Simulation summary

At the revPBE+D3 level, EuRu4Sb12 (space group Im-3) shows a heat of formation of -0.3 eV per atom.